r2SCAN+rVV10 predicts that the reaction AlH3(NMe3) → AlH2(NMe3)* + H* (AlH3(NMe3) = trihydrido(trimethylamine)aluminium) at a full inhibitor layer of aniline (bound by aniline → C6H6N* + ½ H2; 5.4 per nm²), less one molecule per cell, on clean Cu(111) (1.48 nm² of surface per supercell) (remark: other bonds change too) has a Bader charge of the reacting Cu atom at the transition state of 0.06 e, a Bader charge of the reacting Al atom at the transition state of 2.21 e and a Bader charge of the reacting H atom at the transition state of -0.42 e.